[DFT (PBE)] ordered Mg0.75Zn0.25O (11-20) (P3m1), 6.6 Å thick: surface energy = 1.20 J/m2
[r2SCAN meta-GGA] RuAs4 (010) (P2_1/c), 7.6 Å thick: calculated band gap = 0.00 eV
[DFT (PBE)] C40 tantalum disilicide (0001) (P6_222), 6.6 Å thick: work function = 4.20 eV [measured: TaSi2 (P6222): work function 4.71 eV (298 K)]
[DFT (PBEsol)] B1 cerium monosulfide: formation energy = -2.09 eV/atom [measured: formation enthalpy -456.47 kJ/mol (298 K)]
[DFT (PBEsol)] Pd4Ba2PNSb2 (P4mm) (remark: doubtful): density of states within about 0.4 eV of the Fermi level = 0.447 states/eV per atom
[DFT (PBEsol)] titanium monosilicide (100) (Cmmm), 5.4 Å thick: density of states within about 0.2 eV of the Fermi level = 0.886 states/eV per atom
[PBE+D3(BJ)] InSbSeTe2 (R3m), nanosheet, 3-layer-thick film (remark: doubtful): work function = 4.86 eV
[SevenNet-l3i5 (machine-learned potential)] ordered GaSb0.5As0.5 (Pmm2), bismuth on the arsenic site (Bi_{As}) (site 2 of 2), on 1 of 6 sublattice sites: substitution energy = 0.87 eV
[DFT (PBE)] InMn2B2 (Cmmm): volume = 10.6 Å³/atom
[DFT (PBE)] hcp aluminum (10-10) (P6_3/mmc), 4.9 Å thick: density of states within about 0.4 eV of the Fermi level = 0.493 states/eV per atom
[DFT (PBE)] Al2Sc3InN6 (P3m1): lattice constant a = 3.426 Å, lattice constant c = 15.91 Å
[DFT (PBE)] HgCaCs2F6 (Fm-3m): calculated band gap = 3.33 eV